First-principles data

At the rev-vdW-DF2 level, the reaction CH3CHOH* → CH2CHOH* + H* on Cu(111) shows a stretched C-H bond length in the TS geometry (bond breaking) of 1.46 angstrom, a modulus of the imaginary harmonic frequency of the transition structure on a rigid slab of 937 cm-1, a transition-state net Bader charge of the adsorbate of 0.15 e and a ZPE correction to Ea,fwd of -0.20 eV. According to rev-vdW-DF2, the bond-breaking step that turns adsorbed CHCCHCC into adsorbed CCCHCC plus hydrogen adatom on Al/Co-terminated CoAl(110) has a stretched C-H bond length in the TS geometry (bond breaking) of 1.60 angstrom, a modulus of the imaginary harmonic frequency of the transition structure on a rigid slab of 778 cm-1, a transition-state net Bader charge of the adsorbate of -2.31 e and a ZPE correction to Ea,fwd of -0.15 eV. At the rev-vdW-DF2 level, the reaction Cu(dmap)2* → Cu(CH3N(CH3)CH2CH(CH2)O)(dmap)* + H* on Al-terminated θ-CuAl2(001) precovered with 3.8 CH3 per nm² (1.83 nm² cell, dmap: 1-dimethylamino-2-propoxide) (remark: the surface itself rearranges; the layer rearranges into a higher form than its reference, and a lower one may exist; the search may have missed a lower arrangement of the layer) shows a stretched C-H bond length in the TS geometry (bond breaking) of 1.64 angstrom, a modulus of the imaginary harmonic frequency of the transition structure on a rigid slab of 1219 cm-1, a transition-state net Bader charge of the adsorbate of -3.04 e and a ZPE correction to Ea,fwd of -0.21 eV. According to rev-vdW-DF2, the reaction CH3NCH2* → CH3NCH* + H* on Ni/Si-terminated NiSi(010) (axes b < a < c) has a stretched C-H bond length in the TS geometry (bond breaking) of 1.59 angstrom, a modulus of the imaginary harmonic frequency of the transition structure on a rigid slab of 901 cm-1, a transition-state net Bader charge of the adsorbate of -1.23 e and a ZPE correction to Ea,fwd of -0.20 eV. At the rev-vdW-DF2 level, the reaction cyclo[CH2CH2CHCHCH]* → CpH* + H* on Al/Rh-terminated RhAl(110) shows a stretched C-H bond length in the TS geometry (bond breaking) of 1.56 angstrom, a modulus of the imaginary harmonic frequency of the transition structure on a rigid slab of 586 cm-1, a transition-state net Bader charge of the adsorbate of -0.18 e and a ZPE correction to Ea,fwd of -0.17 eV. At the rev-vdW-DF2 level, the reaction Rh(cod)(Cp)* → Rh(cyclo[CCHCHCHCH])(cod)* + H* on Rh(111) precovered with 3.8 NH per nm² (1.57 nm² cell, cod: 1,5-cyclooctadiene) shows a stretched C-H bond length in the TS geometry (bond breaking) of 1.54 angstrom, a modulus of the imaginary harmonic frequency of the transition structure on a rigid slab of 724 cm-1, a transition-state net Bader charge of the adsorbate of -0.06 e and a ZPE correction to Ea,fwd of -0.23 eV. At the rev-vdW-DF2 level, the reaction cyclo[CH2CH2CHCHCH]* → CpH* + H* on Si-terminated MnP-type RhSi(011) (axes b < a < c) shows a stretched C-H bond length in the TS geometry (bond breaking) of 1.70 angstrom, a modulus of the imaginary harmonic frequency of the transition structure on a rigid slab of 679 cm-1, a transition-state net Bader charge of the adsorbate of -0.96 e and a ZPE correction to Ea,fwd of -0.15 eV. According to rev-vdW-DF2, the reaction (MeCp)* → cyclo[C(CH2)CHCHCHCH]* + H* on Si-terminated PtSi(011) (axes b < a < c) (remark: the barrier may be too low, as DFT didn't follow the whole path) has a stretched C-H bond length in the TS geometry (bond breaking) of 1.79 angstrom, a modulus of the imaginary harmonic frequency of the transition structure on a rigid slab of 351 cm-1, a transition-state net Bader charge of the adsorbate of -0.79 e and a ZPE correction to Ea,fwd of -0.12 eV.